DFT results

* zinc-blende gallium monoarsenide (F-43m), As interstitial (As_i), charge 0, spin 1/2, about Cs symmetry, nucleus: As with 4 Ga at 2.43 to 2.48 Å, 4.63 Å from the atom with the most spin, mean of 2 alike: r2SCAN on HSE06 geometries (remark: the isotropic part lacks core polarization; in a test radical the isotropic part was over 25% off the all-electron value) Fermi contact hyperfine constant of ⁷⁵As 116 MHz, ⁷⁵As anisotropic hyperfine constant b (A∥ = a + 2b) 12.3 MHz